We ran WC on Pb3Sn2Se2Te3 (#160) and found that its energy of formation is -0.44 eV/atom. We ran r2SCAN meta-GGA on Al2CO (#115) and found that its energy of formation is -1.47 eV/atom. We ran PET-OMat-S (machine-learned potential) on YTlGeI6 (#149) and found that its energy of formation is -1.04 eV/atom. When ZnNiH3 (#221) is calculated with r²SCAN+rVV10, the energy of formation is 0.22 eV/atom. We ran HSE06 hybrid DFT on TaMn (#221) and found that its energy of formation is 0.35 eV/atom. We ran r2SCAN meta-GGA on NiLi3 (P4/mmm) and found that its energy of formation is 0.11 eV/atom. When TiV5Al2C4 (#156) is calculated with optB88-vdW (remark: doubtful: it includes the strain energy of another functional's geometry), the energy of formation is -0.63 eV/atom. We ran DFT (PBEsol) on Mg5Zn (#189) and found that its energy of formation is 0.00 eV/atom. We ran MACE-MPA-0 (machine-learned potential) on MgCdPd3Si (#160) and found that its energy of formation is -0.57 eV/atom. When W2Ru3Ir3 (#38) is calculated with HSE06 hybrid DFT, the energy of formation is -0.36 eV/atom. We ran PET-OMat-S (machine-learned potential) on Ti5TaSb2 (#115) and found that its energy of formation is -0.34 eV/atom. We ran SevenNet-l3i5 (machine-learned potential) on TiV2C2 (#166) and found that its energy of formation is -0.62 eV/atom. When AgInCl3Br (P1) is calculated with r²SCAN+D3(BJ)-ATM (remark: doubtful: it includes the strain energy of another functional's geometry), the energy of formation is -1.07 eV/atom. When MgZn2S2Se (#44) is calculated with r2SCAN meta-GGA, the energy of formation is -1.14 eV/atom. When WNi3In2 (#123) is calculated with MS0, the energy of formation is 0.03 eV/atom. We ran WC on Cs2CdCl2Br2 (#139) and found that its energy of formation is -1.77 eV/atom. When MgSc2Ru (#123) is calculated with r2SCAN meta-GGA, the energy of formation is -0.45 eV/atom. When BaCa2PAs (#99) is calculated with r2SCAN meta-GGA, the energy of formation is -1.23 eV/atom. We ran HSE06 hybrid DFT on TlSnBr3 (#161) and found that its energy of formation is -0.92 eV/atom. We ran r2SCAN meta-GGA on MgPd3Cu2 (P-3m1) and found that its energy of formation is -0.38 eV/atom. We ran HSE06 hybrid DFT on Hf3PtS3Se5 (#156) (remark: doubtful: it includes the strain energy of another functional's geometry) and found that its energy of formation is -1.31 eV/atom. We ran r²SCAN-L on Au2InScSe3S (#1) (remark: doubtful: it includes the strain energy of another functional's geometry) and found that its energy of formation is -0.71 eV/atom. When K2GeH6 (Fm-3m) is calculated with HSE06 hybrid DFT, the energy of formation is -0.03 eV/atom. When ordered Mg0.5Hg0.5O (#15) is calculated with SevenNet-l3i5 (machine-learned potential), the energy of formation is -1.42 eV/atom. When BaY3Pd (#221) is calculated with DFT (PBEsol), the energy of formation is -0.19 eV/atom. When SrSnS3 (#12) is calculated with DFT (PBEsol), the energy of formation is -1.06 eV/atom. When KLiS (P4/nmm) is calculated with r2SCAN meta-GGA, the energy of formation is -1.44 eV/atom. We ran r²SCAN+D3(BJ) on ordered Si0.5Ge0.5S2 (#4) and found that its energy of formation is -0.65 eV/atom. When WTlOBr4 (#12) is calculated with r²SCAN+rVV10, the energy of formation is -1.21 eV/atom. When Mg2Se3S (Pm) is calculated with PET-MAD-S 1.6 (machine-learned potential), the energy of formation is -0.92 eV/atom. We ran DFT-LDA on BaMgSe2 (#63) and found that its energy of formation is -1.76 eV/atom. We ran DFT (PBEsol) on TiZrCu2 (P4mm) and found that its energy of formation is -0.13 eV/atom.